Task: estimate the HSE06-D3(BJ)//r²SCAN+rVV10 with a ωB97M-V cluster correction result for the reaction O-Ge(OEt)3* + Se(SiMe3)2 → O-Ge(OEt)2(Se(SiMe3))* + SiMe3(OEt) (ligand swap with a co-reactant; following O-H* + Ge(OEt)4 → O-Ge(OEt)3* + EtOH; the grafted Ge is bonded to one O of the surface) on α-cristobalite SiO2(101) with 4.9 single silanols per nm² (1.63 nm² cell) (remark: not checked against measurements).
Answer: E_act (adsorbed reactants → TS) 1.43 eV, TS energy relative to isolated reactants 0.60 eV, Ea,rev (from adsorbed products) 1.74 eV and overall barrier height including desorption, max(Ej − Ei) over all states i and later states j 1.43 eV